At the PBEsol ΔSCF on HSE06 geometries level, a Si atom (bonded to 4 Si at 2.34 to 2.43 Å; 2.3 Å from the defect's centre; 2.0 Å into the Si from the interface) at a Si vacancy (charge -1; spin moment 1 μB; 3.4 Å into the Si from the interface) in a stack of pseudomorphic Si0.5Ge0.5 on Si(001) (remark: atoms' shifts narrowly missed their lab check; one small model of the interface; atoms move off their sites; the frozen core made Si's shifts 12% too large in test molecules; includes this model's interface dipole) shows a Si 2p ΔBE (initial-state part, ref. mean BE inside Si0.5Ge0.5 without the defect) of -0.31 eV and a Si 2p core-level shift due to final-state screening, measured from the interior average of the Si0.5Ge0.5 with the defect absent of -0.04 eV.